DFT results

CsCl-type MgLu was studied in GGA-PBEsol, where its DOS near E$_F$ (about ±0.4 eV) equals 0.966 states/eV per atom. Substitutional S on the C site (site 1 of 4) in tetragonal Hf$_7$ZrC$_8$ (hafnium zirconium carbide) in P4/mmm (12.5% S) was studied in PW91, where its DOS near E$_F$ (about ±0.4 eV) equals 0.195 states/eV per atom. Within PBE+D3(BJ), a neutral Hf vacancy in trigonal HfZrTiSe$_6$ (hafnium zirconium titanium selenide) in P3m1 (36-atom cell) (remark: doubtful: the average over energy may be far from the value at the Fermi level itself, and can even change the other way) is found to have a DOS near E$_F$ (about ±0.4 eV) of 0.418 states/eV per atom. hexagonal BaTiTe$_3$ (barium titanium telluride) in P6$_3$/mmc was studied in PW91, where its DOS near E$_F$ (about ±0.4 eV) equals 0.486 states/eV per atom.